First-principles data

| compound | system | theory | remark | surface stress component parallel to the 5.18 Å lattice vector (positive = tensile) [N/m] | in-plane surface stress normal to the 5.18 Å lattice vector (positive = tensile) [N/m] | absolute in-plane shear surface stress parallel to the 5.18 Å cell edge [N/m] |
|---|---|---|---|---|---|---|
| unsupported 6-cation-layer HfO₂ (100) slab cleaved from the monoclinic P21/c phase | surface loading of 1 NH₃ for every 27 Å² of each face | r2SCAN+rVV10 | not checked against measurements | 0.70 | -1.17 | 0.00 |